Calculations on intermetallic NiPdTl₁₂ [I4/mmm, no. 139] with r²SCAN (remark: doubtful: the cell and its end members may not have kept one structure) yield a mixing energy relative to PdTl₆ and NiTl₆ in the P4/mmm structure of 0.505 meV atom⁻¹.